DFT results

1. Si DB (back bonds: 2 Ge, 1 O) near the HfO2/SiO2/Si0.75Ge0.25(001) interface (Si0.75Ge0.25 pseudomorphic to Si), 0.4 Å into the Si0.75Ge0.25 from interface 4, the lower (001) face of Si0.75Ge0.25 against SiO2, total charge 0, reaction: Si• + HF → Si-F + H: LC-ωPBE (remark: one path at one site in one model; the released atom ends up bonded, not free; an end point may not be fully relaxed; more than one step, with one saddle converged; not checked against measurements) energy of the transition state relative to the neutral dangling bond alone and HF in the gas 0.89 eV